Computed values

| formula | space group | case | theory | work function Φ [eV] |
|---|---|---|---|---|
| NiAs-type CrSb | P63/mmc | (11-20) surface, 6.0 Å film | LDA | 4.50 |